DFT results

We ran GGA-PBE on L12 Pt3Cd(111) surface and found that its surface energy per unit area is 1.2 J/m^2. When the (103) surface of Li2BN2 (I4/mmm) is calculated with GGA-PBE, the surface energy per unit area is 0.1 J/m^2. When orthorhombic LaRuB2(111) surface (Pnma) is calculated with GGA-PBE, the surface energy per unit area is 1.4 J/m^2. When orthorhombic Sr2La7In3N3(010) surface (Cmmm) is calculated with GGA-PBE, the surface energy per unit area is 0.7 J/m^2.